1. Ti5WZn2 (I4/mmm, #139): r2SCAN+SOC E_form -0.1 eV/atom
2. GaAl2BN4 (I-42m, #121), pressure: 9 GPa: LC-ωPBE calculated band-gap energy 9.5 eV
3. Ti2MoAlN2 (Imm2, #44), pressure: 4 GPa: r2SCAN+SOC V/N 12 Å³ per atom
4. Na2AcLuTe4 (P2/m, #10): r2SCAN+SOC V/N 34 Å³ per atom
5. RbLiMgSe2 (I-4m2): DFT-PBEsol calculated band-gap energy 2.5 eV
6. BaSrCdSb2 (Cmc21, #36): MACE-MPA-0 (machine-learned potential) (remark: without LO-TO splitting) top zone-centre optical mode 140 1/cm
7. Cs2Li4AsSb (Pmm2, #25): hybrid DFT (HSE06) unit-cell edge length a 4.640 Å, b lattice parameter 7.324 Å, c 6.911 Å, density 3.466 g/cc, average nearest-neighbor distance 2.857 Å
8. Hf2SnTiO8 (Cmm2, #35): SevenNet-0 (machine-learned potential) lowest optical phonon frequency at Γ (imaginary shown as negative) 92.46 1/cm